DFT results

1. ScNiRu2Ga4 in No. 166: r2SCAN elastic constant C11 268 GPa, elastic constant C12 132 GPa, elastic constant C13 97.9 GPa, elastic constant C33 88.6 GPa, elastic constant C44 63.7 GPa, elastic constant C14 -44.7 GPa
2. C25H34O3 in No. 1: r2SCAN+rVV10 first-order pressure coefficient of the electronic gap -91.5 meV/GPa, calculated V(dE_g/dV) 0.97 eV, calculated volume deformation potential of the minimum direct band gap 1.02 eV, bulk modulus 10.6 GPa